Computed values

compound & symmetry & theory & optical absorption edge at 1 μm⁻¹ (direct transitions only) [eV] & theoretical optical absorption onset relative to E$_g$ [eV] & optical absorption edge at 10 μm⁻¹ (direct transitions only) [eV] & optical absorption coefficient for vertical transitions at a wavelength of 589 nm [per μm] & photovoltaic efficiency limit of a 0.5 μm film from direct optical transitions [%] \\
\hline
BaGaF$_5$ & P2$_1$, #4 & r2SCAN shifted to the HSE06 gap & 8.57 & 0.17 & 9.35 & 0.00 & 0.0 \\